Compound  Symmetry  System  Method  Ionization energy [eV]  lab value
(110) tetragonal perovskite TiSnO3 surface  -  top layer half a plane of O, then TiSnO, from the bulk band edges  DFT-HSE06  5.87  -
(102) tetragonal Cu1 F1 S1 Sr1 surface  P4/nmm, No. 129  top layer CuF, then SrS, from the bulk band edges  DFT-r2SCAN  3.62  -
Sn2P2S6  Pc  (011) surface, ending in half a plane of Sn over S, from the bulk band edges  DFT-r2SCAN  5.52  -
(100) tetragonal Bi1 F1 S2 Sr1 surface  P4/nmm, No. 129  top layer Bi1 F1 S2 Sr1, then Bi1 F1 S2 Sr1, from the bulk band edges  r²SCAN+rVV10  4.91  -
(100) tetragonal Al2 Hg1 S4 surface  I-4, No. 82  top layer half a plane of S, then half a plane of S and HgAl2, from the bulk band edges  DFT-r2SCAN  7.49  -
(11-2) monoclinic Ba3 Ca2 Sr1 Te6 surface  C2/m, No. 12  top layer Ba3 Ca2 Sr1 Te6, then Ba3 Ca2 Sr1 Te6, from the bulk band edges  DFT-HSE06  4.76  -
(0001) epsilon-GaTe surface  P-6m2, No. 187  top layer Te, then Ga, from the bulk band edges  r²SCAN+rVV10  4.66  GaTe (C2/m): ionisation energy 4.95 eV
(101) orthorhombic Se3 Sr1 Zr1 surface  Pnma, No. 62  top layer Se, then Sr, from the bulk band edges  DFT-HSE06  5.50  -
(01-12) ilmenite NiTiO3 surface  R-3, No. 148  top layer O, then O and NiTi, from the bulk band edges  DFT-HSE06  7.26  -
(110) cubic Bi1 Ir1 Se1 surface  P2_13, No. 198  top layer half a plane of Se, then Ir, from the bulk band edges  DFT-HSE06  5.17  -
(100) monoclinic La2(HPO3)3·H2O surface  C2/c, No. 15  top layer HO, then H, from the bulk band edges  DFT-r2SCAN  7.79  -
(10-10) trigonal B2 Mn4 O25 S6 surface  P-3, No. 147  top layer 2 O, then O, from the bulk band edges  r²SCAN+U  8.76  -
Cu2ZnSnS4  Pmn21  (110) surface, ending in S over Zn, from the bulk band edges  DFT-HSE06  5.51  Cu2ZnSnS4 (I-4): ionisation energy 5.28 eV (single crystal, XPS)
Ca2ZrS4  Pbam  (111) surface, ending in 2 S over Ca, from the bulk band edges  DFT-HSE06  5.84  -
(10-10) wurtzite ZnSe surface  -  top layer ZnSe, then ZnSe, from the bulk band edges  DFT-HSE06  6.29  ZnSe (F-43m): ionisation energy 6.82 eV (vacuum-cleaved surface)
BaSrTiSe4  P21/m  (010) surface, ending in Se over BaSrTiSe2, from the bulk band edges  r²SCAN+rVV10  5.98  -
(100) double perovskite Sr2CoNbO6 surface  Fm-3m, No. 225  top layer Sr2O2, then CoNbO4, from the bulk band edges  r²SCAN+U  4.05  -
(001) triclinic Ga1 S9 Y5 surface  P-1, No. 2  top layer 2 S, then Y, from the bulk band edges  r²SCAN+rVV10  6.38  -
(111) triclinic Ba2 O10 P2 U1 surface  P-1, No. 2  top layer 2 O, then 4 O, from the bulk band edges  DFT-r2SCAN  7.17  -
(100) monoclinic RbVO2(SeO4)·3H2O surface  P2_1, No. 4  top layer O (out of OSe), then H (out of OH), O (out of OH), O, Se (out of OSe) and H, from the bulk band edges  DFT-r2SCAN  7.82  -
(001) monoclinic H2 K1 N1 surface  P2_1/m, No. 11  top layer 2 H, then N, from the bulk band edges  r²SCAN+rVV10  4.03  -
K3NS2O6·H2O  P-1  (01-1) surface, ending in O over 2 O, from the bulk band edges  DFT-r2SCAN  5.86  -
LaInPO  R-3m  (0001) surface, ending in O over La, from the bulk band edges  DFT-r2SCAN  3.47  -
(10-10) 6H-Ba3CaRu2O9 surface  -  top layer 2 Ba (out of Ba2Ru2), then 2 O, 2 O, 2 Ru (out of Ba2Ru2) and 4 O, from the bulk band edges  DFT-r2SCAN  3.54  -